DFT results

## gaseous LaCl2(NHMe), name: dichloro(methylamido)lanthanum
PBE0-D3(BJ)//ωB97X-D3(BJ) results
remark: not checked against measurements
vertical ionization energy: 8.77 eV
adiabatic ionization energy: 7.89 eV
vertical electron affinity: 0.88 eV
adiabatic electron affinity: 0.94 eV
anion vertical detachment energy: 1.09 eV

## aqueous Si etch reaction in which water assisted by NH2(CH2)2NH2 splits the Si-Si bond of the model cluster SiH2(SiH3)-SiH3, 3 further explicit waters, etchant at 1 mol/L, associative path
PBE0-D3(BJ)/SMD//B3LYP-D4 results
remark: this method missed its lab check
Gibbs energy of the fourth transition state relative to the separated reactants (H transfer, 25 °C): 60.8 kJ/mol
Gibbs energy of the product complex relative to the separated reactants (25 °C): -27.3 kJ/mol

## bare ruthenium(0001), reaction TiBr4 → TiBr3* + Br*, 1.01 nm² cell
RPBE//r²SCAN+rVV10 results
remark: not checked against measurements; other bonds change too
reaction energy (from the separated reactants to the adsorbed products): -1.83 eV

## self-trapped hole center in the peroxide configuration (q = +2) in a low-density (4.75 g/cm³) a-InGaZnO4 model, charge +2, as a peroxide ion, with O bonded to Zn at 1.94 Å, In at 2.04 Å, and O bonded to Ga at 1.91 Å, In at 2.23 Å, In at 2.55 Å
r²SCAN results
remark: a learned potential made the glass; the holes would rather be in the valence band
O-O bond length: 1.493 Å
highest harmonic wavenumber of the defect's atoms, with the host held: 852 cm-1
mean Bader charge of that O: -0.70 e

## gaseous Fe(CO)4(PH3), name: tetracarbonyl(phosphine)iron
r²SCAN-D4//ωB97X-D3(BJ) results
remark: not checked against measurements; the double hybrid and the other functionals disagree
vertical ionization energy: 8.17 eV
adiabatic ionization energy: 7.49 eV
adiabatic electron affinity (the anion is in loosely held pieces): 1.21 eV

## silicon-doped GaAs (F-43m) with a dopant concentration of 6.9×10²⁰ atoms/cm³ (3.12% of the arsenic replaced), periodic array of neutral dopants, at the undoped r2SCAN lattice, no spin-orbit coupling
LAK on r²SCAN geometries results
remark: not checked against measurements
energy of the conduction valley at L relative to the band edge (undoped host): 0.269 eV
change on doping in the energy of the conduction valley at L relative to the band edge: -0.016 eV

## a-SiO2 with a surface OH coverage of 4.1 per nm², reaction [C2H2N3]* + Ru(tmm)(CO)3 → [C2H2N3]Ru(tmm)(CO)2* + CO (Ru(tmm)(CO)3 = tricarbonyl(trimethylenemethane)ruthenium) at a full inhibitor layer of 1,2,4-triazole (bound by triazole + OH* → C2H2N3* + H2O; 3.4 per nm²), 1.45 nm² cell
rev-vdW-DF2//r²SCAN+rVV10 results
remark: not checked against measurements; an unconfirmed saddle; one patch of a glass that a learned potential made; the slab has a lower form
transition-state energy (relative to the separated reactants): 1.27 eV
activation barrier (from the adsorbed state): 1.78 eV

## the gas-phase ligand exchange Ru(Me-amd)2(CO)2 + Al(CH3)3 → Ru(Me-amd)(CH3)(CO)2 + Al(Me-amd)(CH3)2, Me-amd: N,N'-dimethylacetamidinate
PBE0-D3(BJ)//ωB97X-D3(BJ) results
remark: not checked against measurements
transition-state enthalpy at 298 K (relative to the separated reactants, singlet path, step 1 of 2): -23.0 kJ/mol

## Cu (Fm-3m), Au on Cu's site at the extrinsic stacking fault on (111)
RPBE on r²SCAN geometries results
remark: not checked against measurements
segregation energy (on the site nearest the fault plane, negative if bound): -0.005 eV
segregation energy (on the lowest site near the fault, negative if bound): -0.007 eV

## anatase TiO2:Sn (3 Sn_Ti per 8 f.u.), one quasi-random cell, stress-free, space group P2
r²SCAN+rVV10 results
remark: not checked against measurements
mean bond length of Sn: 2.043 Å
shortest bond of Sn: 2.030 Å
effective coordination number of Sn: 6
largest displacement of Sn from its ideal site: 0.04 Å
mean bond length of Ti: 1.955 Å
shortest bond of Ti: 1.893 Å

## gas-phase conversion of WF6 to W(HCOO)F5 via protonolysis by HCOOH with release of HF
transition-state theory with Eckart tunneling on PBE0-D3(BJ)//ωB97X-D3(BJ) (ωB97X-V for some structures) results
remark: the same calculation in ωB97M-V missed its lab check on rates
log10 of the rate constant in cm³ molecule⁻¹ s⁻¹ (100 °C, high-pressure limit): -22.7
log10 of the rate constant in cm³ molecule⁻¹ s⁻¹ (200 °C, high-pressure limit): -20.9
log10 of the rate constant in cm³ molecule⁻¹ s⁻¹ (300 °C, high-pressure limit): -19.7
log10 of the rate constant in cm³ molecule⁻¹ s⁻¹ (400 °C, high-pressure limit): -18.8

## incoming O atom adsorbed on Rh(111) with 3.0 CH2CHCH2 per nm² already on the surface, 1.01 nm² cell
rev-vdW-DF2 results
remark: this method missed its lab check on clean surfaces
formation energy (against H2O(g) and H2(g)): 0.21 eV
change in adsorption energy from the clean surface (positive if weaker): 0.00 eV

## solid C12H28GeO4 (SMILES CC(C)[O][Ge]([O]C(C)C)([O]C(C)C)[O]C(C)C), molecular crystal, space group I41/a, 2 formula units per primitive cell
PBE0-D4//rev-vdW-DF2 results
remark: the same calculation in rev-vdW-DF2 missed its lab check on differences between like compounds; melting and decomposition are ignored
log10 of the vapor pressure in Pa (0 °C): 2.0
log10 of the vapor pressure in Pa (25 °C): 3.4
log10 of the vapor pressure in Pa (50 °C): 4.5
log10 of the vapor pressure in Pa (100 °C): 6.4
sublimation temperature at a vapor pressure of 1 Torr: 276 K

## VSi2 (P6222), copper incorporated on the vanadium sublattice (Cu_V)
LAK + defect scattering theory results
remark: not checked against measurements; only the initial slope, as a whole at.% may add far less
residual resistivity in the dilute limit (averaged over directions): 78.9 μΩ cm per at.%

## CF4 adsorbed on the Ir (211) facet
rev-vdW-DF2 results
F-C bond length within the adsorbate: 1.34 Å

## gas-phase dissociation MoO2(OiPr) → MoO(OiPr) + O
B2GP-PLYP-D3(BJ)//ωB97X-D3(BJ) results
remark: not checked against measurements
bond dissociation energy at 0 K: 6.59 eV

## cubic rocksalt (B1) GaN with 4.17% antimony substitution on the cation sublattice, stress-free, one quasi-random Ga46Sb2N48 cell
r²SCAN+rVV10 results
remark: this method missed its lab check; an electronic state is unsure; a structure has almost no gap, so the k-mesh may be too coarse
energy relative to the wurtzite phase: 840.6 meV per formula unit

## Y-substituted polar orthorhombic Hf0.5Zr0.5O2 with Y on 6.25% of cation sites and 1.56% of the O sites vacant to compensate it, (001) film at 0% biaxial strain, one quasi-random Hf15Zr15Y2O63 cell, lowest unconstrained path found for polarization reversal in 32 formula units
HSE06 on r²SCAN+rVV10 geometries results
calculated band gap (at the transition state): 5.23 eV

## Si-I, carbon-hydrogen pair (C_Si–H_i), charge +1, C3v symmetry, local vibrational mode: the 3rd highest of 4, 2-fold degenerate
RPBE at r²SCAN's lattice results
harmonic wavenumber (64-site cell): 609 cm-1

## *SiH3Br → *SiH2Br + *H over Mo(110)
harmonic transition-state theory on r²SCAN+rVV10//rev-vdW-DF2 results
remark: the same calculation in rev-vdW-DF2 missed its lab check on barriers; it probably has a faster way to split; no saddle was found on the path
log10 of the forward rate constant in s⁻¹ (200 °C): 13.0
log10 of the forward rate constant in s⁻¹ (300 °C): 13.1
log10 of the forward rate constant in s⁻¹ (400 °C): 13.1
log10 of the backward rate constant in s⁻¹ (300 °C, per site at unit coverages): 9.4
log10 of the reaction probability per collision from the gas (300 °C): 0.0

## anatase (TiO2), carbon incorporated on the titanium sublattice (C_Ti)
HSE06 results
remark: this charge state isn't settled
distance from the C atom to its nearest neighbour, O (charge +4): 1.27 Å
displacement of the C atom from the lattice site (charge +4): 1.21 Å
distance from the C atom to its nearest neighbour, O (charge +3): 1.26 Å
displacement of the C atom from the lattice site (charge +3): 1.17 Å
distance from the C atom to its nearest neighbour, O (charge 0): 1.27 Å
displacement of the C atom from the lattice site (charge 0): 1.17 Å

## gas-phase reaction AsEtCl2 → AsCl2 + Et
a collision-limit estimate on PBE0-D3(BJ) results
remark: not checked against measurements
log10 of an upper bound on the high-pressure rate constant in s⁻¹ (200 °C): -7.4
log10 of an upper bound on the high-pressure rate constant in s⁻¹ (300 °C): -2.6
log10 of an upper bound on the high-pressure rate constant in s⁻¹ (400 °C): 0.7

## a 4-atom Ru cluster on bare CoSi2(111), ending in a Si-Co-Si trilayer, lowest heaped or upright form
r²SCAN+rVV10 results
remark: its magnetic state differs between methods
shortest Ru-Ru distance within the cluster: 2.44 Å
shortest distance to a surface Si atom: 2.42 Å
net Bader charge on the cluster: -0.45 e
net Hirshfeld spin moment on the cluster: 6.0 μB
adhesion energy against the free cluster frozen in this shape (positive if bound): 9.98 eV

## monoclinic Ga2O3, nitrogen-vacancy pair (N_O–V_O), charge 0, spin 1/2, on the O site with 3 Ga at a mean 1.91 Å and the O site with 4 Ga at a mean 2.01 Å, about Cs symmetry, nucleus: O with 3 Ga at 1.84 to 1.95 Å, 1.85 Å from the atom with the most spin, mean of 2 alike
HSE06 results
remark: this charge is never the stable one
isotropic ¹⁷O hyperfine coupling a: -51.5 MHz
axial ¹⁷O hyperfine coupling b (A∥ = a + 2b): -10.2 MHz
quadrupole coupling eQVzz/h of ¹⁷O: 6.70 MHz
field-gradient asymmetry η: 0.15
net spin on the atom (in its Voronoi cell): 0.063 electrons
net s spin on the atom (in its PAW sphere): 0.006 electrons